pre-reaction complex of the gas-phase oxidative addition RhH(PF3)3 + N2H4 → RhH(NH2)2(PF3)3, calculated as a singlet
functional: ωB97X-D3(BJ)
N-N distance (bond that the reaction breaks): 1.43 Å
N-N Mayer bond order (bond that the reaction breaks): 1.08
Rh-N distance (shorter bond that the reaction forms): 2.28 Å
Rh-N Mayer bond order (shorter bond that the reaction forms): 0.38
Rh-N distance (longer bond that the reaction forms): 3.12 Å
Rh-N Mayer bond order (longer bond that the reaction forms): 0.03

transition state of the gas-phase oxidative addition Pt(acac)2 + N2H4 → Pt(acac)2(NH2)2, singlet path; acac: acetylacetonate
functional: ωB97X-D3(BJ)
remark: spin-contaminated
N-N distance (breaking bond): 2.07 Å
N-N Mayer bond order (breaking bond): 0.56
Pt-N distance (shorter forming bond): 1.97 Å
Pt-N Mayer bond order (shorter forming bond): 0.88
Pt-N distance (longer forming bond): 2.23 Å
Pt-N Mayer bond order (longer forming bond): 0.50

gas-phase oxidative addition Rh(C2H4)2(acac) + N2H4 → Rh(C2H4)2(acac)(NH2)2, acac: acetylacetonate
functional: ωB97X-D3(BJ)
N-N distance (broken bond, in the product): 2.89 Å
N-N Mayer bond order (broken bond, in the product): 0.00
Rh-N distance (shorter new bond in the product): 1.98 Å
Rh-N Mayer bond order (shorter new bond in the product): 1.00
Rh-N distance (longer new bond in the product): 2.00 Å
Rh-N Mayer bond order (longer new bond in the product): 1.04